formula	symmetry	system	theory	remark	result
TiN	Fm-3m	lattice fixed to that of ZrN	PET-OMat-S (machine-learned potential)	without LO-TO splitting	maximum zone-center phonon frequency (no LO-TO splitting) 252 cm-1
Tl2Te5	I4/m	(110) in-plane biaxial strain of +1.6%	PET-OMat-S+D3(BJ) (machine-learned potential)	-	strain energy per atom 2.442 meV/atom; direction-averaged in-plane stress σip (positive for tension) 0.708 GPa
Cs2ClBr	P4/mmm	-	WC	-	calculated energy gap 4.29 eV
TiZrSr2O6	I4/m	-	PBEsol	-	calculated energy gap 2.67 eV